Simulation summary

[r2SCAN+rVV10] H-covered Ge(001)-2×1, reaction H* + H* → H2(g) (recombinative desorption; both atoms leave one Ge atom) with both atoms from the first of two neighbouring top atoms that aren't dimerised (GeH-H and SnH-H), 2.56 nm² cell (remark: not checked against measurements): reaction energy (to the separated products) = 0.68 eV, reaction energy (to the adsorbed products, before desorption) = 0.90 eV
[rev-vdW-DF2] Al(N(CH3)2)2F(ad) → Al(N(CH3)2)2(ad) + F(ad) on RuAl(100) (Al-terminated) (remark: this method puts whole depositions too far uphill): reaction energy (each species adsorbed separately) = 0.89 eV
[r2SCAN+rVV10] clean (0001) surface of ruthenium, reaction [C2H3O2]* + Ru(cymene)(chd) → [C2H3O2]Ru(cymene)* + chd (Ru(cymene)(chd) = (1,3-cyclohexadiene)(p-cymene)ruthenium) at a full inhibitor layer of acetic acid (bound by AcOH → C2H3O2* + ½ H2; 7.6 per nm²), 1.57 nm² cell (remark: not checked against measurements; a spectator ligand has slipped on or left its metal): reaction energy (from the separated reactants to the separated products) = 2.96 eV
[rev-vdW-DF2//r2SCAN+rVV10] amorphous SiO2 with 4.1 OH per nm², reaction O-H* + EtI → O-C2H5* + HI (EtI = iodoethane), 1.45 nm² cell (remark: not checked against measurements; one patch of a glass that a learned potential made; the slab has a lower form): reaction energy (from the separated reactants to the adsorbed products) = -0.18 eV, reaction energy (from the separated reactants to the separated products) = 0.32 eV, desorption energy of the gaseous product = 0.50 eV
[RPBE//rev-vdW-DF2] dissociation of adsorbed MoCl into adsorbed Mo and Cl on Mo(110) (remark: this method puts whole depositions too far uphill): reaction energy (each species adsorbed separately) = -0.19 eV
[optB88-vdW//rev-vdW-DF2] the reaction Pt(CH3)2* → Pt(CH2)(CH3)* + H* on Si-terminated PtSi(011) (axes b < a < c) (remark: this method puts whole depositions too far uphill; a pose with a barely broken bond is lower): reaction energy (each species adsorbed separately) = -0.02 eV
[rev-vdW-DF2] surface decomposition of AlClI* to AlI* + Cl* on the Al termination of θ-CuAl2(001) (remark: this method puts whole depositions too far uphill): reaction energy (each species adsorbed separately) = 0.12 eV
[r2SCAN+rVV10] otherwise H-passivated InN(0001) slab with the 2×2 N-adatom structure, reaction NH2* + H* → NH3(g) (recombinative desorption) at an adatom and the nearest rest atom (N-H and In-NH2), 1.30 nm² cell (remark: not checked against measurements; a structure isn't fully relaxed): reaction energy (to the separated products) = 2.80 eV, desorption energy of the gaseous product = 1.17 eV
[optB88-vdW//r2SCAN+rVV10] amorphous Si3N4 with 4.3×10¹⁴ cm⁻² NH2 and 4.3×10¹⁴ cm⁻² NH, reaction Ru(tmm)(CO)3 → Ru(tmm)(CO)2* + CO (Ru(tmm)(CO)3 = tricarbonyl(trimethylenemethane)ruthenium) at a full inhibitor layer of trichloro(propyl)silane (bound by Si(nPr)Cl3 + H* → SiC3H7Cl2* + HCl; 2.6 per nm²), less one molecule per cell,, 1.16 nm² cell (remark: not checked against measurements; its edge-sharing tetrahedra may be unusually reactive; one patch of a glass that a learned potential made; the slab has a lower form): reaction energy (from the separated reactants to the adsorbed products) = 1.14 eV, reaction energy (from the separated reactants to the separated products) = 1.32 eV
[rev-vdW-DF2] CH2CH(ads) → C2H2(ads) + H(ads) on ε-TaN(10-11) (N termination) (remark: not checked against measurements): reaction energy (each species adsorbed separately) = -0.90 eV
[rev-vdW-DF2//r2SCAN+rVV10] clean (110) surface of tungsten, reaction Hf(NMe2)4 → C8H23HfN4* + H* (by C-H scission; Hf(NMe2)4 = tetrakis(dimethylamido)hafnium) at a full inhibitor layer of 3-hexyne (bound by hexyne → C6H9* + ½ H2; 3.4 per nm²), 1.48 nm² cell (remark: not checked against measurements; a product has no bond to the surface, and might desorb): reaction energy (from the separated reactants to the adsorbed products) = 0.27 eV
[RPBE//r2SCAN+rVV10] Si(100)(2×1) with two Cl atoms per dimer (one on each Si), etch step (*Si)2(*SiCl)SiCl + HCl(g) → (*Si)2SiCl2 + *SiHCl (HCl breaking the Si-Si dimer bond; doped with P; P in place of a subsurface Si, two bonds from the site), 1.18 nm² cell (remark: not checked against measurements; a state is metallic, and so sensitive to the k-mesh; for very heavy doping, and the dopant's effect is uncertain by about 0.1 eV): reaction energy (from the separated reactants to the product) = 0.88 eV
[RPBE//rev-vdW-DF2] elementary step SiFI3* → SiI3* + F* at the Ni/Si-terminated (111) surface of NiSi (remark: not checked against measurements): reaction energy (each species adsorbed separately) = -1.34 eV
[r2SCAN+rVV10//rev-vdW-DF2] reaction cyclo[CCHCHCHCH]* → cyclo[CCCHCHCH]* + H* on Al/Sc-terminated Al3Sc(111) precovered with 13.8 Al per nm², 1.16 nm² cell (remark: not checked against measurements; the surface itself rearranges; an adsorbed state may be short-lived): reaction energy (each species adsorbed separately) = 0.20 eV
[rev-vdW-DF2] Ti(NH3)Cl2(ad) → Ti(HCl)(NH2)Cl(ad) on TiN(100) (N/Ti-terminated) (remark: this method puts whole depositions too far uphill): reaction energy (each species adsorbed separately) = 1.54 eV
[rev-vdW-DF2] I atom transfer from adsorbed SiCl3I to the Si-terminated NbSi2(10-12) surface, leaving SiCl3* (remark: not checked against measurements): reaction energy (each species adsorbed separately) = -1.43 eV
[r2SCAN+rVV10//rev-vdW-DF2] reaction acac* + HI* → Hacac* + I* on Ir(111), Hacac: acetylacetone (enol), acac: acetylacetonate (remark: not checked against measurements): reaction energy (each species adsorbed separately) = -1.89 eV
[optB88-vdW//rev-vdW-DF2] elementary step *Al(N(CH3)2)2 → *Al(N(CH3)2) + *N(CH3)2 over the Al–Ir-terminated IrAl (110) facet (remark: this method puts whole depositions too far uphill): reaction energy (each species adsorbed separately) = 0.66 eV
[r2SCAN+rVV10//rev-vdW-DF2] elementary step AlCl3* + RhCl3* → AlCl4* + RhCl2* on Al/Rh-terminated RhAl(110) (remark: this method puts whole depositions too far uphill): reaction energy (each species adsorbed separately) = -0.47 eV
[optB88-vdW//rev-vdW-DF2] the reaction Rh(cod)(Cp)* → Rh(cod)* + (Cp)* on Rh(211), cod: 1,5-cyclooctadiene (remark: this method puts whole depositions too far uphill): reaction energy (each species adsorbed separately) = -1.68 eV
[RPBE//r2SCAN+rVV10] bare NiO(100) surface, etch step F2(g) → 2 F (each on 1 Ni) (F2 breaking its F-F bond), 1.38 nm² cell (remark: not checked against measurements; no Hubbard U): reaction energy (from the separated reactants to the product) = -4.13 eV
[optB88-vdW//rev-vdW-DF2] the reaction Mo(cyclo[CCHCHCHCHCH])* → Mo* + cyclo[CCHCHCHCHCH]* on Si-terminated Mo3Si(110) (remark: this method puts whole depositions too far uphill): reaction energy (each species adsorbed separately) = 1.39 eV
[rev-vdW-DF2] H atom transfer from adsorbed SiH2OCH3 to the Si-terminated TaSi2(10-12) surface, leaving SiHOCH3* (remark: not checked against measurements; the surface itself rearranges): reaction energy (each species adsorbed separately) = -0.08 eV
[optB88-vdW//rev-vdW-DF2] surface reaction Co(CH2CHCH2)* + H* → Co* + CH3CHCH2* on the Si-terminated CoSi2(111) surface (remark: this method puts whole depositions too far uphill): reaction energy (each species adsorbed separately) = 0.65 eV